Simulation summary

Compound  System  Functional  Remark  Ge 2p core-level shift with respect to the mean binding energy in the germanium interior [eV]
GeO₂ on (001)-oriented Ge  Ge atom (bonded to 4 Ge at 2.45 to 2.46 Å; 8.4 Å into the Ge from the interface) in a stack  HSE06 ΔSCF  atoms' shifts narrowly missed their lab check; one small model of the interface  0.00